DFT results

CoCu (space group No. 129) was studied in GGA-PBE, where its Drude ħω_p (ab-plane component) equals 6.566 eV, its free-carrier plasma energy in the c direction equals 5.744 eV, its directionally averaged resistivity–mean free path product equals 6.971 10⁻¹⁶ Ω m², its product of resistivity and electron mean free path in the ab plane equals 6.217 10⁻¹⁶ Ω m², its (ρλ)_c equals 9.203 10⁻¹⁶ Ω m² and its Hill-averaged Poisson ratio equals 0.313. PdNi (space group No. 164) was studied in GGA-PBE, where its Drude ħω_p (ab-plane component) equals 5.760 eV, its free-carrier plasma energy in the c direction equals 5.305 eV, its directionally averaged resistivity–mean free path product equals 6.070 10⁻¹⁶ Ω m², its product of resistivity and electron mean free path in the ab plane equals 5.593 10⁻¹⁶ Ω m², its (ρλ)_c equals 7.317 10⁻¹⁶ Ω m² and its Hill-averaged Poisson ratio equals 0.368.